DFT results

formula	symmetry	case	functional	remark	result
CaSbS2F	P4/nmm, tetragonal	-	PET-MAD-S 1.6+D3(BJ) (machine-learned potential)	-	volume 20.3 Å³ per atom
ScAuGa	P-62m, hexagonal	-	TM	doubtful: it includes the strain energy of another functional's geometry	formation energy -0.73 eV per atom
Pb4GeS2Se3	R-3m, rhombohedral	-	r2SCAN	-	volume 26.8 Å³ per atom
Mg4CuPdGe2	P-6m2	+2% uniaxial strain along [1-100]	BEEF-vdW	-	volume 18.6 Å³ per atom
BaAl2ZrO6	P4/mmm	-	MACE-MPA-0 (machine-learned potential)	-	bulk modulus 175 GPa
Ba2IrPtSe6	Fm-3m, cubic	under 2 GPa	HSE06	-	density of states within about 0.2 eV of the Fermi level 0.723 states/eV per atom
Fe3GaC2	P6_3/mmc, hexagonal	-	PBEsol	-	net magnetic moment 0.35 μB per atom
Al4Se4TeS	Pmm2	-1.5% biaxial strain in the (100) plane	PBEsol	-	mean electron effective mass 0.31 electron masses
RbK4AgAs2	R-3m, rhombohedral	-	HSE06	-	calculated band gap 1.23 eV
LaNiAl	C2/m, monoclinic	shear strain of +1.12% between the [010] and [100] directions	PBEsol	-	density of states within about 0.2 eV of the Fermi level 0.494 states/eV per atom; energy relative to the unstrained cell 0.436 meV/atom; shear stress 0.621 GPa
NbWCr2	Fm-3m, cubic	-	optB86b-vdW	-	density of states within about 0.2 eV of the Fermi level 0.636 states/eV per atom; mean Fermi velocity 5.055 10⁵ m/s
NiCuZn2Se4	I-42m, tetragonal	-	PET-OMat-S (machine-learned potential)	-	formation energy -0.37 eV per atom
ruthenium tetraoxide	C2/c, monoclinic	-1% biaxial strain parallel to (001)	HSE06+D3	-	calculated smallest direct gap 3.916 eV; energy relative to the unstrained cell 0.529 meV/atom; mean in-plane stress, positive in tension -0.235 GPa
Li2AgAsSeS3	Cm	+2.4% biaxial strain in the (100) plane, other dimensions held	r2SCAN	-	energy relative to the unstrained cell 6.374 meV/atom; mean in-plane stress, positive in tension 1.958 GPa
Mn2Pt5Co	P3m1, trigonal	-	MVS	-	density of states within about 0.2 eV of the Fermi level 0.676 states/eV per atom; spin polarisation near the Fermi level -38.81 %; largest spin moment on one atom 4.026 μB
ZrTiSnSe6	P3m1, trigonal	-	LDA	doubtful: it includes the strain energy of another functional's geometry	formation energy -0.90 eV per atom
Y2OsPt3Si4	P-4m2, tetragonal	-1.2% biaxial strain parallel to (001)	vdW-DF	-	density of states within about 0.2 eV of the Fermi level 0.330 states/eV per atom
CoAl6	R-3m	-	EAM (force field)	-	bulk modulus 75 GPa
AgZnTe2	I-42d	-	r2SCAN	-	lattice constant a 6.279 Å; lattice constant c 12.05 Å; density 5.990 g/cm³; mean distance to the nearest neighbour 2.657 Å; shortest distance from Te to its first shell of neighbours 2.630 Å; longest distance from Te to its first shell of neighbours 2.737 Å
VWO5	Cm, monoclinic	-	HSE06	-	calculated band gap 1.59 eV
ordered InP0.4As0.6	I-4m2, tetragonal	-	PET-MAD-S 1.6 (machine-learned potential)	-	volume 27.3 Å³ per atom
Ba2IrAu	R3m	-1.2% biaxial strain in the (0001) plane	LDA	-	volume 34.0 Å³ per atom
C8H6Se2	P2_1/c, monoclinic	-	r²SCAN+D3(BJ)	-	density 2.243 g/cm³; mean distance to the nearest neighbour 1.216 Å; lattice constant a 9.235 Å; lattice constant b 5.768 Å; lattice constant c 7.850 Å; β of the conventional cell 112.9 °
Ge3TeSeS4	-	2D sheet, at the lattice parameters of Sn3TeSeS4	r2SCAN	doubtful	electron affinity 5.78 eV